Q: What does PET-OMat-S (machine-learned potential) give for NbTiSr2O6 (P4/mmm)?
A: The V/N is 13 A^3/atom.

Task: estimate the DFT-PBEsol result for MnCuP (P-62m).
Answer: mean density of states in a window of roughly ±0.2 eV centred on EF 0.658 states/eV per atom, spin polarization near EF -40.68 % and largest on-site spin moment 1.604 μB

Q: What does PET-OMat-S (machine-learned potential) give for Hf2Zr2NbN5 (R-3m)?
A: The c44 is 173.3 GPa, the Poisson's ratio (Hill) is 0.275, the polycrystalline longitudinal elastic wave velocity vl is 6.526 km s⁻¹, the isotropic aggregate VS is 3.633 km s⁻¹ and the elastic Debye temperature θD is 530.1 K.

Q: What does PBE+D3(BJ) give for GaIn5Se5S (P3m1) (uniaxial strain ε = -1.5% along [1-100])?
A: The lattice parameter a is 3.933 Å, the c is 24.67 Å, the density ρ is 5.328 g/cc, the average nearest-neighbor distance is 2.604 Å, the shortest Se–neighbor distance in the first coordination shell is 2.523 Å and the distance from Se to its farthest first-shell neighbor is 2.646 Å.

Task: estimate the DFT-PBE result for Zn3Mg2O5 (R3m) (under biaxial strain of -2.4% in the (0001) plane).
Answer: strain component in the direction normal to (0001) 1.711 %

Q: What does vdW-DF2 give for ZrSi2C3 (P3m1) (remark: doubtful: it includes the strain energy of another functional's geometry)?
A: The formation energy per atom is 0.5 eV/atom.

Q: What does DFT (LDA) give for ThCr2Si2-type Co2BaAs2 (I4/mmm) (AFM, alternating (001) planes)?
A: The mean density of states in a window of roughly ±0.4 eV centred on EF is 0.850 states/eV per atom and the largest on-site spin moment is 0.393 μB.

Q: What does MACE-MPA-0 (machine-learned potential) give for GeSi7C7Sn (P3m1) (remark: without LO-TO splitting)?
A: The highest optical phonon frequency at Γ is 828 cm-1.

Task: estimate the DFT-PBEsol result for Ga5SbP6 (P3m1).
Answer: density ρ 4.234 g/cc, average nearest-neighbor distance 2.374 Å, lattice parameter a 3.842 Å, c 20.14 Å and mean bond length between the Sb site and its 4 nearest neighbours 2.728 Å

Task: estimate the PET-OMat-S (machine-learned potential) result for ZrNaS2 (R3m).
Answer: V/N 20 A^3/atom

Q: What does DFT (LDA) give for In4AsN3 (P-43m)?
A: The lowest optical phonon frequency at Γ (imaginary shown as negative) is 83.47 cm-1.

Q: What does DFT (LDA) give for Hf2VNb3N6 (P3m1)?
A: The density ρ is 10.38 g/cc, the average nearest-neighbor distance is 2.162 Å, the lattice parameter a is 3.080 Å, the c is 15.00 Å and the mean bond length between the V site and its 6 nearest neighbours is 2.093 Å.

Q: What does DFT (r2SCAN) give for ZnSbAsO (P4/nmm)?
A: The formation energy per atom is -0.5 eV/atom.

Q: What does revPBE give for PdAuSn8 (C222) (+1.5% uniaxial strain along [010])?
A: The mean density of states in a window of roughly ±0.2 eV centred on EF is 0.442 states/eV per atom.

Task: estimate the DFT (r2SCAN) result for AlH3 (R-3c) (-2.4% biaxial strain in the (0001) plane).
Answer: electron effective mass 0.34 m_e

Q: What does PET-OMat-S+D3(BJ) (machine-learned potential) give for WTiBi2O8 (C2)?
A: The lowest optical phonon frequency at Γ (imaginary shown as negative) is 76.61 cm-1.